Simulation summary

According to DFT (PBEsol), cubic Ca<sub>2</sub>ZnSn intermetallic (Fm-3m) (on the lattice of Ca2HgSn) has a calculated E<sub>gap</sub> of 0.00 eV. According to PBEsol+D3, rhombohedral ordered HgS<sub>0.5</sub>Se<sub>0.5</sub> (R3m) (R3m order with 38% unlike pairs) has a calculated E<sub>gap</sub> of 0.00 eV. At the MS2 level, tetragonal Li<sub>5</sub>PTe (P4/mmm) shows a calculated E<sub>gap</sub> of 1.44 eV. According to HSE06 hybrid DFT, rhombohedral LuBiC<sub>3</sub>N<sub>6</sub> (R3) (-2% biaxial strain in the (0001) plane) has a calculated E<sub>gap</sub> of 3.81 eV.